First-principles data

## B6 Ba3 F2 O11 in P2₁, no. 4
r2SCAN results
nearest neighbours (B–O): 1.37 Å
nearest neighbours (Ba–F): 2.53 Å